Simulation summary

Within DD-PBE0 on HSE06 geometries, the Mg-Cl pair (MgZr–ClO) in monoclinic ZrO2 (space group P21/c, #14) (charge 0, spin 1/2, on the O site with 3 Zr at a mean 2.09 Å, about C1 symmetry, nucleus: Zr with 7 O at 2.09 to 2.21 Å and 1 Cl at 3.26 Å, 2.14 Å from the atom with the most spin) (remark: this charge is never the stable one; the isotropic part lacks core polarization) is found to have an anisotropic component (A∥ − A_iso)/2 of the ⁹¹Zr hyperfine tensor of -0.54 MHz.